Simulation summary

[GGA-PBE] CrPSe₂S (space group #43): formation energy = -0.35 eV per atom
[GGA-PBE] La₄Rh₇B₄ (space group #8): formation energy = -0.56 eV per atom
[r²SCAN] tetragonal Mn₂B: formation energy = -0.27 eV per atom [measured: formation enthalpy = -91.6 kJ/mol (tetragonal, 298 K)]
[r²SCAN] FeSbS (space group #14): formation energy = -0.25 eV per atom
[r²SCAN] TiAlGe (space group #63), no spin: formation energy = -0.45 eV per atom
[GGA-PBE] Li₄OI₂ (space group #123): formation energy = -1.44 eV per atom
[r²SCAN+rVV10] KMgPO₄·H₂O (space group #31): formation energy = -2.27 eV per atom
[r²SCAN+rVV10] Rb2TlNbSe4 (space group I-42m): formation energy = -1.10 eV per atom